Simulation summary

SrRhAl4Si2 [P4/mmm] | r2SCAN, with independent particles | Im(ñ) of the film at 365 nm: 3.05 | optical constant n of the film at a wavelength of 365 nm: 2.83
WGaSi [P4/nmm] | r2SCAN, with independent particles | Im(ñ) of the film at 365 nm: 2.09 | optical constant n of the film at a wavelength of 365 nm: 3.66
ε-Ti2N [P42/mnm] | r2SCAN, with independent particles | Im(ñ) of the film at 365 nm: 2.34 | optical constant n of the film at a wavelength of 365 nm: 2.26
Ta6V3O11 [P-3m1] | r2SCAN+U with the gap of HSE06, with independent particles | Im(ñ) of the film at 365 nm: 1.32 | optical constant n of the film at a wavelength of 365 nm: 3.77
NaCl-type stannous sulfide | r2SCAN, with independent particles | Im(ñ) of the film at 365 nm: 3.42 | optical constant n of the film at a wavelength of 365 nm: 2.36
HfSnO3 [R3m] | r2SCAN with the gap of HSE06, with independent particles | Im(ñ) of the film at 365 nm: 0.00 | optical constant n of the film at a wavelength of 365 nm: 2.55
W3MoAl4B4 [Imm2] | r2SCAN, with independent particles | Im(ñ) of the film at 365 nm: 2.28 | optical constant n of the film at a wavelength of 365 nm: 4.04
CuPtO2 [Pmna] | r2SCAN+U with the gap of HSE06, with independent particles | Im(ñ) of the film at 365 nm: 1.21 | optical constant n of the film at a wavelength of 365 nm: 3.00
CrMn4Cu2Al5Si6 [R-3m] | r2SCAN, with independent particles | Im(ñ) of the film at 365 nm: 2.66 | optical constant n of the film at a wavelength of 365 nm: 3.10
Ru2OsGa3Al3 [P4/nmm] | r2SCAN, with independent particles | Im(ñ) of the film at 365 nm: 2.43 | optical constant n of the film at a wavelength of 365 nm: 4.07
ZnSiBi2 [I-42d] | r2SCAN+rVV10, with independent particles | Im(ñ) of the film at 365 nm: 2.67 | optical constant n of the film at a wavelength of 365 nm: 3.43
Os3H [R-3c] | r2SCAN, with independent particles | Im(ñ) of the film at 365 nm: 4.19 | optical constant n of the film at a wavelength of 365 nm: 3.61